Q: What does r²SCAN give for BaGa2O4 in P21?
A: The net moment is 0.00 μB per atom.

Q: What does r²SCAN give for SrZnSnS4 in I-4?
A: The net moment is 0.00 μB per atom.

Task: estimate the r²SCAN result for L-SbOF.
Answer: net moment 0.00 μB per atom

Task: estimate the r2SCAN+rVV10 result for CoAuO2 in R-3m.
Answer: net moment 0.00 μB per atom

Task: estimate the r²SCAN result for TlHfTeSe in P3m1.
Answer: net moment 0.00 μB per atom

Task: estimate the r²SCAN result for TmAlO3 in Pnma (remark: 4f moments left out).
Answer: net moment 0.00 μB per atom

Task: estimate the r2SCAN+rVV10 result for TaNbW2S8 in Pmm2.
Answer: net moment 0.00 μB per atom

Q: What does r2SCAN+rVV10 give for RbSnBr3 in P4/mbm?
A: The net moment is 0.00 μB per atom.

Q: What does HSE06+D3 give for AlAsO3 in R-3?
A: The net moment is 0.00 μB per atom.

Task: estimate the r2SCAN+D4 result for La2MoO4(Te2O5)(TeO3) in Pnma.
Answer: net moment 0.00 μB per atom

Task: estimate the r²SCAN result for LaCu in Pm-3m.
Answer: net moment 0.00 μB per atom

Q: What does r2SCAN+rVV10 give for Ca2CuZn2P3 in P63/mmc?
A: The net moment is 0.00 μB per atom.